Br2 O4 Pb1 Sn2 Te1 [Amm2] by rVV10 (remark: doubtful: it includes the strain energy of another functional's geometry) → ΔE_mix vs. Amm2 Pb3TeO4Br2 and Amm2 Sn3TeO4Br2 -0.850 meV atom⁻¹